1. Hf4TaRu5 in P4/mmm: DFT (r2SCAN) wavelength of the dip in reflectivity 390 nm, reflectance at the dip minimum 48 %
2. In2PtPd8 in C2/m, no. 12: DFT (r2SCAN) shortest Pd–In distance 2.70 angstrom, shortest Pd–Pt distance 2.70 angstrom, shortest Pd–Pd distance 2.76 angstrom